Calculated properties

We ran LAK on r²SCAN geometries on α-Ga₂O₃ (R-3c) doped with Si on 1.56% of the Ga sites (6.5×10²⁰ cm⁻³) (periodic array of neutral dopants, at the undoped r2SCAN lattice, no spin-orbit coupling) (remark: not checked against measurements) and found that its number of free electrons per dopant is 1. When InSb:Si (F-43m, N_Si = 2.3×10²⁰ cm⁻³, 1.56% of In sites) (periodic array of neutral dopants, at the undoped r2SCAN+rVV10 lattice, no spin-orbit coupling) is calculated with LAK on r²SCAN geometries (remark: not checked against measurements), the number of free electrons per dopant is 1. We ran TASK on r²SCAN geometries on Cl-doped anatase TiO₂ (I41/amd) with 3.12% of the O sites substituted (1.8×10²¹ cm⁻³) (periodic array of neutral dopants, at the undoped r2SCAN lattice, site symmetry m, no spin-orbit coupling) (remark: not checked against measurements) and found that its number of free electrons per dopant is 1. When Mo-site-doped 2H-MoS₂ (P63/mmc) with an atomic ratio Re/(Mo + Re) of 4.17% (7.7×10²⁰ cm⁻³) (bulk layered crystal, periodic array of neutral dopants, at the undoped r2SCAN+rVV10 lattice, no spin-orbit coupling) is calculated with HSE06 on r²SCAN+rVV10 geometries (remark: not checked against measurements), the number of free electrons per dopant is 1 and the computed band gap of the undoped host is 1.489 eV. We ran TASK on r²SCAN geometries on Si-doped GaAlAs₂ (P-4m2, 3.12% of Ga sites substituted, 3.4×10²⁰ cm⁻³) (ordered alloy, periodic array of neutral dopants, at the undoped r2SCAN lattice, no spin-orbit coupling) (remark: not checked against measurements) and found that its number of free electrons per dopant is 1. When cubic SrTiO₃ (Pm-3m) containing 1.0×10²¹ cm⁻³ substitutional Ce on Sr sites (6.25% site fraction) (periodic array of neutral dopants, at the undoped r2SCAN lattice, no spin-orbit coupling) is calculated with LAK on r²SCAN geometries (remark: not checked against measurements; forms that distort the whole host were lower; one dopant per cell can't show mixed charge states), the number of free electrons per dopant is 1. We ran TASK on r²SCAN geometries on cubic SrTiO₃ (Pm-3m) containing 1.0×10²¹ cm⁻³ substitutional Ta on Ti sites (6.25% site fraction) (periodic array of neutral dopants, at the undoped r2SCAN lattice, no spin-orbit coupling) (remark: not checked against measurements; forms that distort the whole host were lower) and found that its number of free electrons per dopant is 1. We ran r²SCAN on wurtzite CdS (P63mc) with Al on 1.39% of the Cd sites (2.8×10²⁰ cm⁻³) (periodic array of neutral dopants, at the undoped r2SCAN+rVV10 lattice, no spin-orbit coupling) (remark: not checked against measurements) and found that its number of free electrons per dopant is 1. We ran LAK on r²SCAN geometries on GaN:Hf (P63mc, [Hf] = 1.2×10²¹ cm⁻³, 2.78% of Ga sites) (periodic array of neutral dopants, at the undoped r2SCAN lattice, no spin-orbit coupling) (remark: not checked against measurements) and found that its number of free electrons per dopant is 1. We ran r²SCAN on SnO2 (P42/mnm) with Br on 1.04% of the O sites (5.7×10²⁰ cm⁻³) (periodic array of neutral dopants, at the undoped r2SCAN lattice, site symmetry mm2, no spin-orbit coupling) (remark: not checked against measurements; another form is close in energy, and other methods may prefer it) and found that its number of free electrons per dopant is 1.